At the RPBE//rev-vdW-DF2 level, Al(CH3)Cl2 adsorbed on the Al-terminated Al3Ti(110) surface (remark: the same calculation in rev-vdW-DF2 missed its lab check) shows an adsorbate binding energy (negative = attractive) of -0.94 eV and an energy of formation from Al(s), CH4(g), HCl(g) and H2(g) of -2.36 eV.
At the r2SCAN+rVV10 level, MoO2Cl2 adsorbed on a full inhibitor layer of aniline (bound by aniline + OH* → C6H6N* + H2O; 3.4 per nm²) on amorphous SiO2 with 4.1 OH/nm² (A = 1.45 nm² per cell) (remark: not checked against measurements; one patch of a glass that a learned potential made; the slab has a lower form) shows an adsorption energy for molecular (undissociated) adsorption, negative if favourable of -0.59 eV.
According to r2SCAN-D4//PBE0-D3(BJ), the gas-phase reaction Ga(NEtMe)3 + HF → GaF(NEtMe)2 + HNEtMe (remark: not checked against measurements) has an enthalpy of reaction at 298 K of -72.1 kJ/mol.
According to RPBE on rescaled r2SCAN geometries, a freestanding (10-10) thin film (t = 1.77 nm) of hexagonal tungsten carbide (P-6m2) (asymmetric slab of 14 atomic layers, C-terminated top surface, T = 300 K, transport along [0001]) (remark: not checked against measurements; functionals differ widely on its moments) has a ballistic conductance per unit width G/W of 11.4 G₀/nm, an area-specific ballistic conductance G_bal/A of 0.497 ×10¹⁵ S/m², a ratio of ballistic conductance per cross-sectional area to that of the bulk of 2.17, a σ/σ_bulk (same constant τ) of 1.67 and a percentage of ballistic conductance from the spin channel that dominates transport of 50 %.
According to rev-vdW-DF2, the Mo2N(001) slab (β phase, Mo/N termination) with Mo(NH3)F3 adsorbed has a q_Bader(ads) of -0.88 e, an adsorbate-induced work function change, one adsorbate per 1.08 nm² of -0.86 eV and a highest harmonic vibrational frequency of the adsorbate of 3455 cm-1.
According to PBEsol ΔSCF on r2SCAN geometries, Hf incorporated on the Si sublattice (Hf_Si) in beta-silicon nitride (charge 0, atom: N with 2 Si at 1.71 Å and 1 Hf at 2.00 Å, 2.0 Å from the defect) (remark: such values missed their lab check) has a N 1s XPS chemical shift vs. the equivalent site in the defect-free crystal of -0.53 eV and a N 1s BE shift referenced to the mean over N sites in the pristine host of -0.43 eV.
At the a collision-limit estimate on ωB97M(2)//PBE0-D3(BJ) level, the gas-phase reaction SiF4 → SiF3 + F (remark: not checked against measurements) shows an upper bound on log10(k∞/s⁻¹) at 200 °C of -56.3, an upper bound on log10(k∞/s⁻¹) at 300 °C of -43.3 and an upper bound on log10(k∞/s⁻¹) at 400 °C of -34.2.
According to scalar-relativistic PBE0, an isolated pair of neutral Mo and Lu atoms (lowest electronic state found, head-on collision, by centre-of-mass energy) (remark: not checked against measurements) has a distance of closest approach r0 at E = 1 eV of 1.894 Å, a distance of closest approach r0 at E = 3 eV of 1.785 Å, a distance of closest approach r0 at E = 10 eV of 1.601 Å, a distance of closest approach r0 at E = 30 eV of 1.395 Å, a distance of closest approach r0 at E = 100 eV of 1.149 Å and a distance of closest approach r0 at E = 300 eV of 0.928 Å.
According to r2SCAN ΔSCF on r2SCAN+rVV10 geometries, a surface W atom (bonded to 10 W, and to Si and Cl of the adsorbate; 0.1 Å above the adsorbate-free surface's top heavy atom; one of 2 alike) beside reacted SiH2Cl2 (split into SiH2 (on W) and 2 × Cl (on W)) on clean W(110) (surface concentration Γ = 0.88 nm⁻²) (remark: its lab check passed, but had no case like this; other products may be lower) has a W 4f7/2 binding energy (referenced to the Fermi level, calibrated to one measured line) of 31.30 eV, a W 4f7/2 BE shift from the substrate signal of -0.09 eV, an initial-state term of ΔEB(W 4f7/2) relative to the substrate line of 0.02 eV and a W 4f7/2 final-state shift vs. the substrate line of -0.11 eV.
According to DD-PBE0 on HSE06 geometries, a vacant Zn site adjacent to N incorporated on the O sublattice (Va_Zn–N_O) in wurtzite zinc oxide (P6_3mc) (charge 0, spin 1/2, about C1 symmetry, nucleus: Zn with 3 O at 1.96 to 2.02 Å and 1 N at 1.99 Å, 1.99 Å from the atom with the most spin) (remark: this charge is never the stable one; the sign means little, as η is near 1) has a ⁶⁷Zn quadrupolar coupling constant CQ of -17.9 MHz.
At the harmonic transition-state theory on rev-vdW-DF2 level, the reaction NH* + O* → OH* + N* on Si-terminated NbSi2(10-12) (remark: this method missed its lab check on barriers; the surface itself rearranges) shows a log10 of the forward reaction rate per site in s⁻¹ at unit coverages and 200 °C of 2.5, a log10 of the forward reaction rate per site in s⁻¹ at unit coverages and 300 °C of 4.3, a log10 of the forward reaction rate per site in s⁻¹ at unit coverages and 400 °C of 5.6 and a log10 of the reverse rate constant in s⁻¹ at 300 °C, per site at unit coverages of 11.3.
At the PBE0-D3(BJ)//ωB97X-D3(BJ) level, the gas-phase reaction HF + Si(O)(OSiH3)2 → SiF(OH)(OSiH3)2 (second reactant: a molecular model of a silanone, which is an Si=O; surface modeled: silica) (remark: not checked against measurements) shows a ΔH_rxn at 298 K of -337.3 kJ/mol.
According to r²SCAN, Al in an interstitial position (Al_i) in cubic cerium dioxide (remark: a lower state may be missing) has an unpaired-spin count for q = +3 of 0.0 and an unpaired-spin count for q = +2 of 1.
At the RPBE//PBE0-D3(BJ) level, the gas-phase reaction OCHNCO → NCHO + CO (remark: not checked against measurements) shows an enthalpy of reaction at 298 K of 363.3 kJ/mol.
At the r²SCAN level, Si (Fd-3m) doped with 0.781 at.% substitutional Al (3.9×10²⁰ cm⁻³) (regularly spaced neutral dopants, constrained to the pristine r2SCAN cell, no SO coupling) (remark: not checked against measurements) shows a VBM position above EF of 0.158 eV and an E_CBM − EF of 0.883 eV.
According to r2SCAN + T-matrix and Boltzmann transport, interstitial C in cubic BAs (F-43m) (charge +1, 1 unpaired electron, no free-carrier scattering) (remark: this method missed its lab check on dopants that give free carriers; leaves out scattering by the defect's spin or reorientation) has a defect concentration nd that lowers κL by 10% at 300 K of 6.1e+17 cm⁻³ and a defect concentration nd that lowers κL by 50% at 300 K of 6.4e+18 cm⁻³.